formula; case; method; net spin moment [μ_B/atom]
CoIr4; (0001)-oriented film, ~11 Å thick ({111} of the parent cubic lattice); DFT (LDA); 0.3